Calculated properties

According to PBEsol, atomic oxygen adsorbed on the (110) surface of NiAl (space group #221) (unreconstructed, with the step along [1-11], on the vicinal (5 4 -1) surface with terraces 10.5 Å wide, one O per 9.9 Å of step, with O at the step, bonded to 1 Al of the terrace, 1 Ni of the terrace and 1 Ni of the step's foot) has a Δz above the unrelaxed step-edge atoms of -0.91 Å, a Δx from the unrelaxed step edge (+x towards the lower terrace) of 2.87 Å and a minimum O-Al distance of 1.76 Å.